{"compound": "amorphous InGaZnO4 of low density (5.53 g/cm³)", "system": "O atom (bonded to 1 In and 2 Zn; 3.62 Å from the defect) at interstitial H (charge +1; as a hydroxyl; nearest metals Zn at 2.4 Å, Zn at 2.5 Å, Zn at 2.7 Å, In at 3.1 Å and Ga at 3.4 Å)", "method": "r²SCAN", "remark": "not checked against measurements; a learned potential made the glass; includes a lasting rearrangement of the glass; without the cell's charged background, about 0.2 eV higher per unit of positive charge; with the core hole its sign may differ", "initial-state oxygen 1s core-electron binding energy minus its mean value in the film without defects [eV]": -0.23, "change in the atom's initial-state O 1s binding energy on introducing the defect [eV]": -0.09}